compound & symmetry & system & method & remark & result \\
\hline
ScOI & - & S$_{O}$ defect (site 2 of 2) in a sheet, 1 in 8 & HISS & doubtful & VBM depth below vacuum 6.79 eV \\
Cd$_{6}$HgS$_{3}$Te$_{4}$ & R3m & neutral S$_{Te}$ defect (site 3 of 4), 42-atom cell, from the pure elements & HSE06 & doubtful: it includes the strain energy of another functional's geometry & formation enthalpy -0.34 eV \\
CoPd$_{2}$Al$_{3}$ & P4/mmm & - & TM & - & net magnetization 0.08 μ_B/atom \\
Nb$_{3}$N(001) & Pnma & 8.1 Å film & r2SCAN+SOC & - & surface energy γ 2.69 J/m² \\